Calculated properties

optB88-vdW gives rhombohedral Ba2AuN [R3m] a computed band gap of 0.86 eV.

HSE06 predicts that TiGe$_{3}$O$_{8}$ [C222, no. 21] has a computed band gap of 4.71 eV.